Calculated properties

[DFT (PBE)] ordered Sn0.2Si0.8 in No. 74: mean atomic volume = 23 A^3/atom
[GFN1-xTB (tight binding)] Al2InP3 in No. 146: mean atomic volume = 23 A^3/atom